Calculated properties

Q: What does r2SCAN+U give for bismuth cuprate (Bi₂CuO₄) (P4/ncc, #130)?
A: The bulk modulus K is 61 GPa.

Q: What does DFT (PBEsol) give for the (100) surface of Fe7Ga4Al20 (Pm-3) (no spin)?
A: The surface formation energy is 1.62 J/m2.

Task: estimate the r2SCAN meta-GGA result for ScTi₄B₆C₂ (R3̄m, #166).
Answer: bulk resistivity at room temperature 10.1 uOhm cm

Task: estimate the r2SCAN meta-GGA result for MgPt₃O₆ (Cmmm, #65).
Answer: bulk modulus K 212 GPa

Q: What does r2SCAN meta-GGA give for Ba₇PbMn₆O₂₀ (Cm, #8)?
A: The largest atomic magnetic moment is 2.42 μB, the magnetic polarization J is 0.00 T and the magnetic energy difference ΔE = E_other − EFM (lowest-energy other order) is -31 meV per magnetic atom.

Q: What does Boltzmann equation in PET-MAD, on a structure that the potential relaxed and DFT didn't give for Cu₂CdO₄ (I4₁/a, #88) (temperature: 300)?
A: The Tr(κL)/3 at room temperature (BTE, ML interatomic potential) is 8.21 W m-1 K-1, the lattice thermal conductivity along the most conductive direction at room temperature from the Boltzmann transport equation with a machine-learned potential is 8.48 W m-1 K-1, the κL along the lowest-κ direction at room temperature (MLIP, BTE) is 8.08 W m-1 K-1, the κL,max/κL,min at room temperature (MLIP, BTE) is 1.05, the average isotopically pure lattice thermal conductivity at room temperature (BTE, machine-learning potential) is 8.31 W m-1 K-1 and the phonon ⟨Γ/ω⟩ at room temperature (MLIP, BTE) is 1.63 %.

Task: estimate the r2SCAN meta-GGA result for the (010) surface plane of indium(II) oxide (InO) (Pbca, #61).
Answer: valence band maximum below the vacuum level 5.87 eV

Task: estimate the HSE06, of the electrons alone, at long wavelengths result for KLuO₂ (R3̄m, #166).
Answer: optical birefringence 0.121 and refractive index 1.800